Simulation summary

HfIrRhSn intermetallic in I-4m2, No. 119, neutral vacant Ir site, supercell of 32 atoms / HISS (remark: doubtful: the average over energy may be far from the value at the Fermi level itself, and can even change the other way) / DOS within ~0.4 eV of E_F: 0.172 states/eV per atom
Ti4Pt4GeSi3 in I-42m, No. 121, neutral antisite Pt on the Ti sublattice (site 2 of 2), supercell of 24 atoms / r2SCAN / average outward displacement of the defect's nearest neighbors: 0.039 Å / maximum atomic displacement in the host lattice: 0.107 Å
barium palladium germanide (BaPdGe) in P213, No. 198 / r²SCAN+SOC / average volume per atom: 26.3 Å3/atom
SbSeO in C2, No. 5, freestanding sheet, 1-layer slab / HSE06+D3(BJ) / calculated min. direct gap: 2.241 eV
half-Heusler ZrNiGe (1 1 0) surface, 10.3 Å thick film / HSEsol+SOC (remark: doubtful: it includes the strain energy of another functional's geometry) / γ_surf: 2.48 J m-2
M-type lutetium tantalate in C2/c, No. 15, Pt replacing Ta, substitution level 1/4 / PBEsol / calculated largest energy gap near the Fermi level: 1.696 eV / calculated energy gap between occupied and unoccupied states: 0.191 eV
TiAu intermetallic, film, in (100) orientation,, ca. 14 Å thick, outermost gold exchanged for platinum / vdW-DF (remark: doubtful) / net magnetic moment μ: 0.19 Bohr magnetons per atom
PdNiAuIn2 intermetallic in P3m1, No. 156 / r2SCAN / DOS within ~0.2 eV of E_F: 0.413 states/eV per atom